First-principles data

Na₂B₅C₂N₃ (C222₁) was studied in r2SCAN meta-GGA, where its ρ_calc equals 2.11 g/cm^3, its formation energy with respect to competing phases equals -3 meV atom⁻¹ and its cohesive energy per atom equals 6.02 eV atom⁻¹.
MgTa₂O₆ (P3̄1m) was studied in r2SCAN meta-GGA, where its ρ_calc equals 7.63 g/cm^3, its formation energy with respect to competing phases equals 92 meV atom⁻¹ and its cohesive energy per atom equals 6.90 eV atom⁻¹.